First-principles data

[r2SCAN molecular dynamics] hydroxylated monoclinic HfO2(-111), with 2.3 terminal OH and 2.3 bridging OH per nm², then modified (OH replaced by Cl: 0.8 per nm²), recoil ejection of Hf from the surface, kick along the outward normal to the Hf atom, which has 6 Hf-O and 1 Hf-Cl bonds to the surface and lies 1.91 Å below the highest atom, 1.31 nm² cell at 0 K, one trajectory after a recoil of 23.75 eV, the departing fragment being the kicked atoms with any ligands that hung on them, less any that have broken away: retarding force on the leaving fragment at 10.3 fs = 6.27 eV/Å, retarding force on the leaving fragment at 20.8 fs = 7.64 eV/Å, retarding force on the leaving fragment at 32.8 fs = 7.95 eV/Å, retarding force on the leaving fragment at 46.3 fs = 8.38 eV/Å, retarding force on the leaving fragment at 64.3 fs = 8.06 eV/Å, retarding force on the leaving fragment at 86.8 fs = 5.85 eV/Å
[r2SCAN molecular dynamics] aluminum (111) (clean starting surface, added bromine coverage 3.6 nm⁻²), recoil ejection of Br from the surface, kick along the outward normal to the Br atom, which has 1 Br-Al bond to the surface and is outermost, 0.83 nm² cell at 0 K, one trajectory after a recoil of 3.5 eV, the departing fragment being the kicked atoms with any ligands that hung on them, less any that have broken away: retarding force on the leaving fragment at 21.15 fs = 1.71 eV/Å, retarding force on the leaving fragment at 39.6 fs = 1.73 eV/Å, retarding force on the leaving fragment at 66.87 fs = 1.88 eV/Å, retarding force on the leaving fragment at 107.4 fs = 0.87 eV/Å, retarding force on the leaving fragment at 150.17 fs = 1.23 eV/Å, retarding force on the leaving fragment at 193.02 fs = 1.89 eV/Å
[r2SCAN molecular dynamics] H/Si(100)-(2×1) (1 H per dimer atom, then H → Br at 0.8 nm⁻²), recoil ejection of SiBr from the surface, kick along the outward normal to the group SiBr as a whole, which has 3 Si-Si bonds to the surface and whose Si lies 2.08 Å below the highest atom, 1.18 nm² cell at 0 K, one trajectory after a recoil of 19.06 eV, the departing fragment being the kicked atoms with any ligands that hung on them, less any that have broken away: retarding force on the leaving fragment at 72.03 fs = 1.67 eV/Å, retarding force on the leaving fragment at 85.81 fs = 1.38 eV/Å, retarding force on the leaving fragment at 98.13 fs = 1.09 eV/Å
[r2SCAN molecular dynamics] monolayer of MoS2, then modified (S replaced by 2 O: 5.7 per nm²), recoil ejection of SO2 from the surface, 1.678 eV recoil of SO₂ as a whole along the outward surface normal, 2 S-O bonds to the surface, S 0.71 Å below the highest atom, 1.40 nm² cell, 0 K, single trajectory, departing fragment = kicked atoms plus any ligands still attached, minus any atoms that broke away (remark: may be off, as the trajectory didn't conserve energy well): retarding force on the leaving fragment at 35.04 fs = 2.48 eV/Å, retarding force on the leaving fragment at 248.04 fs = 0.30 eV/Å, retarding force on the leaving fragment at 305.03 fs = 0.75 eV/Å, retarding force on the leaving fragment at 368.03 fs = 1.09 eV/Å, retarding force on the leaving fragment at 437.03 fs = 1.65 eV/Å, retarding force on the leaving fragment at 512.03 fs = -1.94 eV/Å
[r2SCAN molecular dynamics] rearranged form of amorphous InGaZnO4 with OH, then modified (added HCl: 1.7 per nm²), recoil ejection of GaCl from the surface, kick along the outward normal to the group GaCl as a whole, which has 3 Ga-O bonds to the surface and whose Ga lies 1.71 Å below the highest atom, 1.16 nm² cell at 0 K, one trajectory after a recoil of 9.045 eV, the departing fragment being the kicked atoms with any ligands that hung on them, less any that have broken away (remark: may be off, as the trajectory didn't conserve energy well; a learned potential made the glass): retarding force on the leaving fragment at 181.3 fs = -0.03 eV/Å, retarding force on the leaving fragment at 238.68 fs = -0.51 eV/Å, retarding force on the leaving fragment at 339.18 fs = -1.84 eV/Å, retarding force on the leaving fragment at 442.68 fs = 0.16 eV/Å
[r2SCAN molecular dynamics] 2×1 reconstructed Si₀.₅Ge₀.₅(100) surface, each dimer atom bearing one H, with O added at a density of 3.3 per square nanometre, recoil ejection of SiO2 from the surface, single trajectory, E_recoil = 16.15 eV, SiO₂ with its bridging ligands kicked collectively along the outward normal, 1 Si–Ge + 1 Si–O + 2 O–Si bonds to the surface, Si depth 2.69 Å below the top atom, cell area 1.22 nm², 0 K, leaving fragment = kicked atoms + ligands still attached − any lost: retarding force on the leaving fragment at 83.02 fs = 0.31 eV/Å, retarding force on the leaving fragment at 100.85 fs = 1.43 eV/Å, retarding force on the leaving fragment at 123.35 fs = 2.20 eV/Å, retarding force on the leaving fragment at 157.85 fs = -0.18 eV/Å